Calculated properties

Task: estimate the r²SCAN result for a neutral Hf vacancy in HfZr5N6 (P-6m2) (48-atom cell, from the pure elements) (remark: doubtful).
Answer: formation energy 4.09 eV